Computed values

| Compound | System | Theory | Remark | Oxygen K-edge XAS onset (0.25 Mb cross-section threshold) [eV] | Spectral centroid E$_{c}$ of the oxygen K-edge absorption in the range 528 to 548 eV [eV] | Energy of the absorption maximum in the single-peaked O K-edge spectrum [eV] |
|---|---|---|---|---|---|---|
| InGaZnO$_{4}$ in the amorphous phase | O atom (neighbours Ga at 1.85 Å (which has 4 O), Zn at 1.94 Å (4 O), Ga at 1.95 Å (5 O)), quenched sample no. 8, free of defects, convolved with a 1 eV broadening function, energies calibrated on the observed peak of ZnO | r²SCAN with a full core hole | such values missed their lab check; a learned potential made the glass | 532.34 | 538.81 | 536.7 |